HSE run on CsMgCrF₆ (P312, trigonal) finished: computed E_gap = 5.9 eV
HSE run on Cu₂MnGeTe₂S₂ (Fmm2, orthorhombic) finished: computed E_gap = 1.0 eV